Simulation summary

B2GP-PLYP-D3(BJ)//ωB97X-D3(BJ) gives the gas-phase dissociative ionization e⁻ + Hf(SiCl3)(NMe2)3 → Hf(NMe2)3 + SiCl3⁺ + 2 e⁻ (remark: not checked against measurements) a 0 K thermochemical threshold energy of 11.53 eV.

r²SCAN+rVV10 predicts that a neutral S atom on C's site in H-covered diamond(111) (0.88 nm² cell) (remark: this method missed its lab check; a carrier lies partly on the slab's underside; its electronic state is in doubt; the dopant has lost some of that site's bonds) has an E_seg(8→3) (negative = favourable) of -1.77 eV.

RPBE gives cadmium telluride [F4̄3m, no. 216] ([100] compression with full transverse and shear relaxation) (remark: past the first instability in r2SCAN) a true compressive stress at 30% compression of 3.47 GPa.

HSE06 on r²SCAN geometries gives an O atom (bonded to 2 Ga and 1 Zn; 3.60 Å from the defect) at an O vacancy (charge +2; the missing O was bonded to 3 Ga; nearest metals Ga at 1.9 Å, Ga at 2.8 Å, Ga at 2.9 Å, Ga at 3.1 Å and Ga at 3.6 Å) in a-GaZnO (Ga:Zn = 5:1) (remark: such values missed their lab check; a learned potential made the glass; includes a lasting rearrangement of the glass) an oxygen-17 quadrupolar coupling C_Q of 5.16 MHz.

r²SCAN on HSE06 geometries gives a pair made of substitutional Y on the Al site and substitutional Y on the Al site in sapphire (aluminum oxide) (q = -1, S = 1/2, approximately C1 symmetry) a total aluminum spin population of 0.08 electrons, a total oxygen spin population of 0.37 electrons and a total yttrium spin population of 0.55 electrons.

r²SCAN+rVV10 on rev-vdW-DF2 geometries predicts that an ordered monolayer of the phosphonic acid C10H6F17O3P (R-PO(OH)2 → RPO3H* + ½ H2, R = 1H,1H,2H,2H-perfluorodecyl) on bare Pt(111) (3 molecules per nm², 1 per cell) (remark: not checked against measurements) has a grafting energy per molecule from the vapour onto the ungrafted surface (favourable when negative) of -1.91 eV and a substrate workfunction (WF) before SAM deposition of 5.84 eV.

HSE predicts that substitutional Ir on the Si site in 4H-silicon carbide (4H polytype, charge 0, spin 1/2, on the hexagonal site of Si, about Cs symmetry, nucleus: Ir with 4 C at 1.99 to 2.05 Å, part of the defect and with the most spin) (remark: transition-metal guests' couplings missed their lab check; the orbital term is left out, and may be large; the isotropic part lacks core polarization; in a test radical the isotropic part was over 25% off the all-electron value) has an anisotropic ¹⁹³Ir hyperfine constant b (A∥ = a + 2b) of 27.9 MHz.

HSE06 (relaxed in HSE06) predicts that H at an interstitial site in a-SnO₂ (averaged over samples) (remark: a learned potential made the glass; not checked against measurements; the RPA puts such levels lower in energy; some of its traps are shallow in r2SCAN, and may ionise in a larger cell) has a depth of the thermodynamic transition level ε(+1/-1) below the CBM, using the most stable site for each charge of -0.60 eV.

HISS gives a pair made of substitutional Se on the As site and an interstitial H atom in gallium(III) arsenide (total magnetization (μB): 0 for q = +2, 1 for q = +1, metastable minimum for q = +1) (remark: one charge is never the lowest (negative U); the pair isn't bound at some charges; such values missed their lab check) a vertical PL energy, conduction band electron captured by the defect at q = +2 of 0.22 eV, a vertical electron photoionization energy of the defect in charge state +1 of 1.04 eV, a vertical emission energy for radiative hole capture at charge state +1 of 0.68 eV and a vertical optical ionization energy, hole to the valence band, initial charge state +2 of 1.50 eV.

r²SCAN gives a Ga atom (neighbours O at 1.80, 1.84, 1.87 and 1.92 Å; nearest metal Zn at 2.91 Å; 5.99 Å from the defect) at an O vacancy holding one H (charge 0; as H on metal; the missing O was bonded to 2 In and 2 Zn; nearest metals Zn at 1.8 Å, In at 2.1 Å, Zn at 2.5 Å, In at 2.5 Å and Zn at 3.7 Å) in amorphous mixed oxide of indium, gallium and zinc in the atomic proportions 3:1:1 (remark: not checked against measurements; a learned potential made the glass; it may ionize in a larger cell; this method's Ga and In couplings were 30 to 70% too small in two measured radicals; the isotropic part lacks core polarization; this form is never the stable one in HSE06) an isotropic ⁶⁹Ga hyperfine interaction A_iso of 151 MHz, a principal value of A(⁶⁹Ga) with the smallest magnitude of 146 MHz, an intermediate-magnitude principal value of the ⁶⁹Ga hyperfine tensor of 147 MHz and a ⁶⁹Ga hyperfine principal value (largest in magnitude) of 158 MHz.

r²SCAN-D4//ωB97X-D3(BJ) predicts that the gas-phase dissociative ionization e⁻ + Cu(hfac)2 → Cu(hfac)⁺ + hfac + 2 e⁻ (hfac: hexafluoroacetylacetonato) (remark: not checked against measurements) has a 0 K thermochemical threshold energy of 12.02 eV.

r²SCAN-D4//ωB97X-D3(BJ) gives the reaction of RhF₆ with HCOOH to form Rh(HCOO)F₅ and HF in the gas phase (remark: the same calculation in ωB97M-V missed its lab check on transition metals' reaction enthalpies; a species has a lower, rearranged form) an enthalpy of reaction at 298 K of -23.4 kJ mol⁻¹.

HSE gives a pair made of substitutional Al on the Hf site and substitutional Ta on the Hf site in monoclinic hafnia (charge +1, spin 1/2, about C1 symmetry, nucleus: O with 3 Hf at 2.03 to 2.16 Å, 2.76 Å from the atom with the most spin) (remark: a lower, rearranged state exists) a smallest-magnitude principal value of the ¹⁷O hyperfine tensor of -1.24 MHz, an oxygen-17 hyperfine interaction tensor eigenvalue with the middle absolute value of -1.58 MHz, a ¹⁷O principal hyperfine coupling constant (largest in magnitude) of -22.5 MHz and a core-polarization contribution to the ¹⁷O isotropic hyperfine coupling constant of 5.77 MHz.

rev-vdW-DF2 predicts that the Ir_Ta defect 4.6 Å below the Ta(110) surface has a height of Ir relative to the top atomic plane of the clean surface of -4.62 Å, an Ir displacement from the ideal lattice site of 0.04 Å, an Ir–Ta nearest-neighbour distance of 2.81 Å, an atoms-in-molecules (AIM) charge of iridium of -1.72 e and a maximum relaxation distance of any host atom of 0.08 Å.

binary-encounter-Bethe (BEB) theory on G0W0 levels//ωB97X-D3(BJ) predicts that gaseous InF3(C2H4) (name: (ethylene)trifluoroindium) (remark: not checked against measurements) has an electron-impact total ionization cross section (TICS) at 200 eV of 11.0 Å², an electron-impact total ionization cross section (TICS) at 500 eV of 7.14 Å² and an electron-impact total ionization cross section (TICS) at 1000 eV of 4.52 Å².

RPBE gives Mo at the coincidence-site interface formed by Rh(111) and wurtzite-type AlN(0001̄) with N termination (one solute atom per 0.75 nm², with AlN strained -0.1% and -0.1% to fit a 4:3 surface-cell match at 30° rotation) (remark: the same calculation in r2SCAN missed its lab check; an idealized interface, with no sites tried inside the AlN) a Rice-Wang change in work of separation per solute atom, solute on the Rh fracture surface (negative if embrittling) of -0.10 eV.

ωB97X-D3(BJ) gives the gas-phase abstraction TaH3Cp2 + F → TaH2Cp2 + HF a first product's Hirshfeld charge on tantalum of 0.26 e, a distance between the newly bonded F and H atoms in the second product of 0.93 Å, a Mayer bond order of the new F-H bond in the second product of 0.97 and a Hirshfeld charge on F in the second product of -0.22 e.

rev-vdW-DF2 predicts that SiH₃CH₃ on silicon-terminated tetragonal WSi₂(112) with a pre-existing CO coverage of 9.6 per nm² (cell cross-section 1.24 nm^2) (remark: the surface itself rearranges; the layer rearranges into a lower form than its reference; the layer has a lower arrangement that the search missed; the search may have missed a lower arrangement of the layer; may include a further rebuilding of the surface; the layer is metastable) has an internal C-H bond length of the adsorbate of 1.10 Å, an internal C-Si bond length of the adsorbate of 1.87 Å and a longest intra-adsorbate Si-H bond length of 1.54 Å.

r²SCAN gives an interstitial Ca atom in amorphous hydrogenated silicon carbonitride, a-SiCN:H, containing 21 at.% H (total charge 0, sample mean over the set of cells) (remark: not checked against measurements; the glass is a bond-switching model; the guest binds to a flaw of the glass in some cells; may be too low, as a lower state was found) a barrier for 10 Å migration out of its deepest site of 3.20 eV.

rev-vdW-DF2 predicts that the band of the C-H stretch of CH bonded to two C and Ru (4 modes per cell) at the reacting site before the step O-H* + O-Ru(EtCp)* → (O)2Ru* + EtCpH (earlier: Ru(EtCp)(dmpd) binds at O-H and loses dmpd as Hdmpd; dmpd = 2,4-dimethylpentadienyl) on amorphous SiO2 with 4.1 OH per nm² (1.5 nm² cell) (remark: one small patch, and a learned potential made the glass) has a mean internuclear distance r of the bonds taking part in the stretch of 1.090 Å.

DD-RSH-CAM gives an interstitial Ag atom in 2H-molybdenum diselenide [P6₃/mmc, no. 194] (remark: a lower state may be missing; a further charge may be stable; this method missed its lab check) a most positive stable charge of 1 e and a lowest stable charge state of 0.00 e.

r²SCAN+rVV10 predicts that a C atom (in C8H18N2W; bonded to N and 3 C; one of 2 alike) of the adsorbed product of the step O-H* + O-W(NtBu)2(NMe2)* → (O)2W(NtBu)2* + HNMe2 (earlier: W(NtBu)2(NMe2)2 binds at O-H and loses NMe2 as HNMe2) on amorphous InGaZnO₄ surface with OH at an areal density of 6.9 nm⁻² (θ = 0.86 nm⁻²) (remark: one small patch, and a learned potential made the glass; the surface is metastable, as it has a lower form; the product may have lower forms) has a d_C-N of 1.44 Å, an interatomic distance between bonded C atoms of 1.53 Å and a height along the surface normal, measured from the adsorbate-free slab's topmost heavy atom of 2.2 Å.

rev-vdW-DF2 predicts that Ru(acac)3 adsorbed on Al-terminated RuAl(100) precovered with 22.3 Ru per nm² (1.61 nm² cell, acac: acetylacetonate) (remark: the search may have missed a lower arrangement of the layer) has a shortest Ru-Ru bond length at the adsorbate/surface interface of 2.61 Å, a shortest C–Ru bond length between adsorbate and surface of 2.12 Å, a shortest O–Ru bond length between adsorbate and surface of 1.96 Å, a longest C-C bond length in the adsorbate of 1.52 Å, a longest intra-adsorbate Ru-O bond length of 2.13 Å and a longest intra-adsorbate C-O bond length of 1.40 Å.

rev-vdW-DF2 predicts that substitutional Y on the B site (Y_B) in freestanding monolayer h-BN (remark: the electrons may not be bound; such values missed their lab check) has an E(0/-) - E_VBM of 3.99 eV and a CTL (0/-1) w.r.t. vacuum of -1.99 eV.